Task: estimate the transition-state theory on RPBE//r²SCAN+rVV10 result for the reaction N-InMe(NH2)* + NH3 → N-In(NH2)2* + CH4 (co-reactant's ligand exchange; following N-H* + InMe3 → N-InMe2* + CH4 and then N-InMe2* + NH3 → N-InMe(NH2)* + CH4; the grafted In is bonded to one N and two NH2 of the surface) on β-Si3N4(0001) with 6.0 NH2 and 6.0 NH per nm² (1.50 nm² cell) (remark: r2SCAN+rVV10 missed its lab check on barriers).
Answer: log10 of the gas-surface reaction rate per available site (s⁻¹) at a reactant partial pressure of 1 Torr and 100 °C -18.0, log10 of the gas-surface reaction rate per available site (s⁻¹) at a reactant partial pressure of 1 Torr and 200 °C -13.7, log10 of the gas-surface reaction rate per available site (s⁻¹) at a reactant partial pressure of 1 Torr and 300 °C -10.9 and log10 of the gas-surface reaction rate per available site (s⁻¹) at a reactant partial pressure of 1 Torr and 400 °C -8.9